Simulation summary

According to r2SCAN+rVV10, Be2RuPt [P4/mmm] (at p = 4 GPa) has a wavenumber of the lowest-lying optical phonon at the Brillouin zone centre (negative if imaginary) of 119.4 1/cm.
At the PET-OMat-S (machine-learned potential) level, MgIrSb2 [R3m] shows a wavenumber of the lowest-lying optical phonon at the Brillouin zone centre (negative if imaginary) of 10.48 1/cm.
According to PBEsol, ordered Ge0.2Si0.8C [P3m1] has a wavenumber of the lowest-lying optical phonon at the Brillouin zone centre (negative if imaginary) of 133.7 1/cm.
At the PET-OMAD-S (machine-learned potential) level, ordered Sc0.5Al0.5N [P3m1] (in the unit cell of GaAlN2) shows a wavenumber of the lowest-lying optical phonon at the Brillouin zone centre (negative if imaginary) of 169.2 1/cm.
At the PET-MAD-S 1.6+D3(BJ) (machine-learned potential) level, Al3As2Sb [Imm2] (+1.6% uniaxial strain along [100]) shows a wavenumber of the lowest-lying optical phonon at the Brillouin zone centre (negative if imaginary) of 77.64 1/cm.
At the PBE level, ordered Mg0.5Zn0.5O [R-3m] (+1% axial strain in the [1-100] direction) shows a wavenumber of the lowest-lying optical phonon at the Brillouin zone centre (negative if imaginary) of 179.1 1/cm.
At the rev-vdW-DF2 level, CdI2-type HfSe2 (-1.5% [11-20] uniaxial strain, lateral dimensions fixed) shows a wavenumber of the lowest-lying optical phonon at the Brillouin zone centre (negative if imaginary) of 98.14 1/cm.
At the PET-OMat-S (machine-learned potential) level, ordered AlP0.25As0.75 [Amm2] shows a wavenumber of the lowest-lying optical phonon at the Brillouin zone centre (negative if imaginary) of 71.22 1/cm.
According to PBE, cassiterite (SnO2) (biaxial ε_∥ = +1%, (001) plane) has a wavenumber of the lowest-lying optical phonon at the Brillouin zone centre (negative if imaginary) of 117.6 1/cm.
According to SevenNet-0 (machine-learned potential), LuTaO4 [Cmmm] has a wavenumber of the lowest-lying optical phonon at the Brillouin zone centre (negative if imaginary) of -29.88 1/cm.
According to PET-MAD-S 1.6+D3(BJ) (machine-learned potential), ZrS2 [P-3m1] has a wavenumber of the lowest-lying optical phonon at the Brillouin zone centre (negative if imaginary) of 174.2 1/cm.
At the MACE-MPA-0 (machine-learned potential) level, LaFeTi2O6 [I-42m] shows a wavenumber of the lowest-lying optical phonon at the Brillouin zone centre (negative if imaginary) of -152.8 1/cm.
According to PET-MAD-S 1.6+D3(BJ) (machine-learned potential), ordered P2Se0.5S2.5 [Cm] has a wavenumber of the lowest-lying optical phonon at the Brillouin zone centre (negative if imaginary) of -37.12 1/cm.
At the PET-OMat-S+D3(BJ) (machine-learned potential) level, Ga3Al3PAs5 [P3m1] shows a wavenumber of the lowest-lying optical phonon at the Brillouin zone centre (negative if imaginary) of 38.83 1/cm.
At the PET-OMAD-S (machine-learned potential) level, Ag3Bi2 [P-3m1] shows a wavenumber of the lowest-lying optical phonon at the Brillouin zone centre (negative if imaginary) of 56.01 1/cm.
At the MACE-MPA-0 (machine-learned potential) level, La2YTi3O9 [P4/mmm] shows a wavenumber of the lowest-lying optical phonon at the Brillouin zone centre (negative if imaginary) of -125.3 1/cm.
At the PBEsol level, Al2NP [P3m1] shows a wavenumber of the lowest-lying optical phonon at the Brillouin zone centre (negative if imaginary) of 144.7 1/cm.
At the PBEsol level, Ca3P2 [P-3m1] (-1% uniaxial strain along [11-20]) shows a wavenumber of the lowest-lying optical phonon at the Brillouin zone centre (negative if imaginary) of 140.3 1/cm, an average high-frequency dielectric constant of 7.707 and an orientationally averaged refractive index in the long-wavelength limit of 2.776.
According to PET-OMAD-S+D3(BJ) (machine-learned potential), WS2 [P6_3/mmc] (+2% [11-20] uniaxial strain, lateral dimensions fixed) has a wavenumber of the lowest-lying optical phonon at the Brillouin zone centre (negative if imaginary) of 32.19 1/cm.
According to PBEsol, KSr2AsBr2 [P-6m2] has a wavenumber of the lowest-lying optical phonon at the Brillouin zone centre (negative if imaginary) of 44.38 1/cm.
According to PW91, KMgAs [P4/nmm] (-3% biaxial strain in the (100) plane) has a wavenumber of the lowest-lying optical phonon at the Brillouin zone centre (negative if imaginary) of 103.4 1/cm.
According to r2SCAN, Cu2InAlO4 [P-3m1] has a wavenumber of the lowest-lying optical phonon at the Brillouin zone centre (negative if imaginary) of 52.73 1/cm.
According to PET-MAD-S 1.6 (machine-learned potential), ordered GaSe0.25S0.75 [Pm] (remark: doubtful: it relaxed to a cell whose proportions differ from the given one's by over 8%) has a wavenumber of the lowest-lying optical phonon at the Brillouin zone centre (negative if imaginary) of 58.39 1/cm.
According to MACE-MPA-0+D3(BJ) (machine-learned potential), Zn2SO4 [P2/c] has a wavenumber of the lowest-lying optical phonon at the Brillouin zone centre (negative if imaginary) of 17.07 1/cm.